We ran PBE on Zn4SnSe4Te in R3m and found that its cell volume per atom is 30.7 A^3/atom.